{"formula": "monoclinic SnPtTe4", "sg": "P2/m", "xc": "r²SCAN+rVV10", "main component V_zz of the EFG tensor at Pt [×10²¹ V/m²]": 4.76, "η of the EFG at Pt": 0.52, "main component V_zz of the EFG tensor at Sn [×10²¹ V/m²]": -5.84, "η of the EFG at Sn": 0.65}
{"formula": "Cu2WO4", "sg": "P-1", "case": "Nb on W's site, site 2i at 0.35 0.64 0.77, in the growth that favours it most", "xc": "r²SCAN with HSE06 band edges", "remark": "further charges may be stable", "formation energy at the VBM for charge state 0 [eV]": 0.50, "formation energy at the VBM for charge state -1 [eV]": 1.08}
{"formula": "tetragonal CuNi2MnN", "sg": "P4/mmm", "xc": "r²SCAN+SOC", "orbital moment of Mn for c-axis magnetisation [μ_B]": 0.009, "m_orb(Mn) for M ∥ a [μ_B]": 0.007}
{"formula": "monoclinic BeHgRbF6", "sg": "C2", "xc": "r2SCAN", "main component V_zz of the EFG tensor at Hg [×10²¹ V/m²]": -9.32, "η of the EFG at Hg": 0.47}
{"formula": "Ca2IrGe2", "sg": "C2/m", "xc": "r2SCAN", "main component V_zz of the EFG tensor at Ir [×10²¹ V/m²]": -12.2, "η of the EFG at Ir": 0.29, "absolute value of eQV_zz/h at the iridium nucleus [MHz]": 242, "highest NQR transition frequency for Ir [MHz]": 122}
{"formula": "orthorhombic AgCu6", "sg": "Immm", "xc": "r2SCAN", "width of the hyperbolic region [eV]": 0.00}
{"formula": "monoclinic V2Sr2O7", "sg": "C2/m", "case": "W_{V} center, growth conditions most conducive to defect formation", "xc": "r²SCAN with HSE06 band edges", "defect formation enthalpy with the Fermi energy at midgap [eV]": 0.68}
{"formula": "monoclinic BiPO4", "sg": "P2_1/m", "case": "Pb_{Bi} center, growth conditions most conducive to defect formation", "xc": "r²SCAN with HSE06 band edges", "formation energy at the VBM for charge state +1 [eV]": 0.48}
{"formula": "orthorhombic PtK2Te2", "sg": "Immm", "xc": "HSE06+SOC", "undoped thermopower at 600 K with ∇T along a [μV K⁻¹]": -879, "undoped thermopower at 900 K with ∇T along a [μV K⁻¹]": -554, "undoped b-axis Seebeck coefficient at 600 K [μV K⁻¹]": 104, "undoped b-axis Seebeck coefficient at 900 K [μV K⁻¹]": -46, "intrinsic Seebeck coefficient along the c axis at 600 K [μV K⁻¹]": -49, "intrinsic Seebeck coefficient along the c axis at 900 K [μV K⁻¹]": 309}
{"formula": "monoclinic C13H8AuN3S2", "sg": "C2", "case": "197Au Mössbauer effect", "xc": "r²SCAN+rVV10", "quadrupolar splitting for Au [mm/s]": 2.59, "main component V_zz of the EFG tensor at Au [×10²¹ V/m²]": 22.9, "η of the EFG at Au": 0.65}
{"formula": "HfCrAl", "sg": "Amm2", "xc": "r2SCAN", "asymptotic Curie temperature [K]": -710}
{"formula": "tetragonal AuPt4Ca5", "sg": "P4/mmm", "xc": "r2SCAN", "main component V_zz of the EFG tensor at Au [×10²¹ V/m²]": -0.53, "η of the EFG at Au": 0.00, "absolute value of eQV_zz/h at the gold nucleus [MHz]": 7.06, "highest NQR transition frequency for Au [MHz]": 3.53}
{"formula": "trigonal IrYCaO6", "sg": "P-31c", "case": "193Ir Mössbauer effect", "xc": "r2SCAN", "quadrupolar splitting for Ir [mm/s]": 1.89, "main component V_zz of the EFG tensor at Ir [×10²¹ V/m²]": 12.2, "η of the EFG at Ir": 0.00}
{"formula": "trigonal IrScMnO6", "sg": "P-31c", "xc": "r²SCAN+U", "elastic tensor component C13 [GPa]": 105}
{"formula": "K3FeOs2O9", "sg": "P-3m1", "xc": "r²SCAN+U", "main component V_zz of the EFG tensor at Os [×10²¹ V/m²]": -2.65, "η of the EFG at Os": 0.00, "absolute value of eQV_zz/h at the osmium nucleus [MHz]": 55.2, "highest NQR transition frequency for Os [MHz]": 27.6}
{"formula": "rhombohedral Fe2LaSi", "sg": "R3m", "xc": "r²SCAN+SOC", "orbital moment of La for c-axis magnetisation [μ_B]": -0.020, "orbital moment of Si for c-axis magnetisation [μ_B]": -0.005, "m_orb(La) for M ∥ a [μ_B]": -0.019, "m_orb(Si) for M ∥ a [μ_B]": -0.001}